| Crystal | System | Method | Remark | Result |
|---|---|---|---|---|
| hydroxylated (0001) slab of wurtzite ZnO (bridging OH: 5.6 nm⁻²) | O atom (bonded to H and C, and to Zn of the surface; accepting an H bond from O, donating an H bond to O) of intact adsorbed acetylacetone (enol), adsorption density 0.92 nm⁻² | r²SCAN+rVV10 | the slab has an unscreened polarization field; at best metastable, as a reacted form is lower; a bond of the surface opens | O-H bond distance 1.01 Å; O-C bond distance 1.49 Å; oxygen–zinc bond distance to the surface 2.08 Å; H-bond distance as acceptor, measured to the H on the donor O 1.98 Å; length of the hydrogen bond donated to oxygen, measured between H and the acceptor 1.60 Å; height h above the top non-H atom of the adsorbate-free slab 0.6 Å |
| hydroxylated monoclinic HfO2(-111), with 2.3 terminal OH, 2.3 bridging OH and 2.3 H2O per nm² | surface O atom (bonded to H and Hf; accepting an H bond from N; level with the adsorbate-free surface's top heavy atom) beside reacted Zr(NMe2)4 (turned into C8H26N4Zr (with H2 from the slab, on O)), coverage 0.76 per nm² | r²SCAN+rVV10 | other products may be lower | O-H bond distance 0.96 Å; O-Hf bond distance 2.08 Å; H-bond distance as acceptor, measured to the H on the donor N 1.61 Å |
| hydroxylated monoclinic ZrO2(-111), with 4.5 bridging OH per nm² | surface O atom (bonded to H and Zr; accepting an H bond from O; 0.3 Å above the adsorbate-free surface's top heavy atom) beside intact adsorbed H2O, coverage 0.75 per nm² | r²SCAN+rVV10 | a bond of the surface opens | O-H bond distance 0.96 Å; O-Zr bond distance 2.11 Å; H-bond distance as acceptor, measured to the H on the donor O 1.48 Å |